Simulation summary

At the PBEsol on rescaled r2SCAN geometries level, a freestanding 0.43 nm thick membrane with (0001) surface orientation, made of Os in P6_3/mmc, hexagonal ([11-20] transport, 2 ML slab, 300 K) (remark: not checked against measurements) shows a G_ball/W of 9.42 G₀/nm, a ballistic Landauer conductance per cross-sectional area G/A of 1.70 ×10¹⁵ S/m², a ballistic conductance per area normalized to the bulk value of 1.43 and a fraction of bulk conductivity at the same constant scattering time of 1.07.

According to optB88-vdW//r2SCAN+rVV10, the reaction [C4H9S]* + Hf(NMe2)4 → NMe2* + [C4H9S]Hf(NMe2)3 (Hf(NMe2)4 = tetrakis(dimethylamido)hafnium) at a full inhibitor layer of butanethiol (bound by BuSH → C4H9S* + H*; 0.7 per nm²) on dried amorphous SiO2, with strained, exposed Si and 1.4 free OH per nm² (1.45 nm² cell) (remark: not checked against measurements; one patch of a glass that a learned potential made; the separated products may be too high; the slab has a lower form) has a reaction energy to the fully separated products, referenced to the separated reactants of -0.12 eV.

At the DFT-HSE06 level, B-doped wurtzite Al0.67Sc0.33N with B on 2.08% of cation sites (zero pressure, one Al31Sc16BN48 SQS) (remark: not checked against measurements) shows a unit-cell edge length a of 3.264 Å and a c lattice parameter of 4.956 Å.

According to DFT-r2SCAN, glide on (111) with slip vector 1/6[11-2] in cadmium selenide (CdSe) in F-43m, cubic (glide set) has a slip vector magnitude of 2.504 Å.

According to harmonic transition-state theory on RPBE//rev-vdW-DF2, the reaction CH3C* → CH3* + C* on Si-terminated ZrSi2(021) (axes c < a < b) has a log₁₀ of the forward rate constant k_f (s⁻¹) at 200 °C of -3.0, a log₁₀ of the forward rate constant k_f (s⁻¹) at 300 °C of -0.3, a log₁₀ of the forward rate constant k_f (s⁻¹) at 400 °C of 1.7 and a log10 k_b (s⁻¹ per site, unit coverages) at 300 °C of -3.2.

At the scalar-relativistic MP2 level, a free pair of neutral potassium and vanadium atoms (state: lowest found, energy reference: free atoms) (remark: not checked against measurements) shows an E_int at R = 0.25 Å of 5332.2 eV, an E_int at R = 0.3 Å of 3500.0 eV, an E_int at R = 0.35 Å of 2386.7 eV, an E_int at R = 0.4 Å of 1672.0 eV, an E_int at R = 0.45 Å of 1205.3 eV and an E_int at R = 0.5 Å of 895.9 eV.

At the DD-RSH-CAM level, Sb on Se's site in γ-InSe in R3m (on the 3a site with 3 In neighbours at a mean 2.65 Å) (remark: this charge state isn't settled) shows a nearest-neighbour distance d_NN of Sb (neighbour: In), charge 0 of 2.77 Å, a displacement of Sb from the lattice site in charge state 0 of 0.32 Å, a nearest-neighbour distance d_NN of Sb (neighbour: In), charge -1 of 2.77 Å and a displacement of Sb from the lattice site in charge state -1 of 0.41 Å.

At the r2SCAN+rVV10 level, the removal of one surface atom as Al(g) on N adsorbed on clean Al(111), coverage 3.6 nm⁻² (lateral cell area of 0.83 nm²) (remark: not checked against measurements; a rebuilt layer, which a real surface needn't reach; an upper bound) shows an E_removal (easiest site found, any ligands from the surface) of 4.75 eV.

At the B2GP-PLYP-D3(BJ)//ωB97X-D3(BJ) level, the gas-phase dissociative ionization e⁻ + CF3C≡CH → CF2CCH⁺ + F + 2 e⁻ (parent molecule: 3,3,3-trifluoropropyne) (remark: this method's mean absolute error is over its lab check's limit) shows a thermochemical threshold E_th(0 K) of 13.03 eV.

According to r2SCAN-D4/SMD//B3LYP-D4, acid hydrolysis of the Al–As bond in the AlAs cluster model AlCl2(H2O)-AsH2 by aqueous H3O⁺ (with 3 extra water molecules treated explicitly, 1 mol L⁻¹ etchant, via hydrolysis) (remark: this method missed its lab check; the change with temperature is unreliable; the metal has fewer neighbors than in many solids, so may react far more easily than its film; the metal may hold too few waters; ωB97M-V's barriers on metals are below measured ones) has a log10 of the pseudo-first-order Eyring rate constant per bond in s⁻¹ at 80 °C and 1 mol/L etchant of 7.3 and a log10 of the pseudo-first-order Eyring rate constant per bond in s⁻¹ at 160 °C and 1 mol/L etchant of 6.4.

According to DFT-HSE06, missing oxygen atom in amorphous In-Ga-Zn oxide with In, Ga and Zn in the atomic ratio 4:1:1 (average of 5 sites, O surrounded by 3 In + 1 Ga, Fermi level set to the CBM, referenced to ½O2) (remark: a learned potential made the glass; not checked against measurements) has an E_form, charge state +2 of 2.80 eV.

According to harmonic transition-state theory on r2SCAN+rVV10//rev-vdW-DF2, the reaction AlH(CH3)F* → AlHF* + CH3* on Al-terminated RuAl(100) (remark: the same calculation in rev-vdW-DF2 missed its lab check on barriers) has a log₁₀ of the forward rate constant k_f (s⁻¹) at 200 °C of -3.9, a log₁₀ of the forward rate constant k_f (s⁻¹) at 300 °C of -1.0, a log₁₀ of the forward rate constant k_f (s⁻¹) at 400 °C of 1.1, a log10 k_b (s⁻¹ per site, unit coverages) at 300 °C of 6.7 and a base-10 logarithm of the reactive sticking coefficient at 300 °C of 0.0.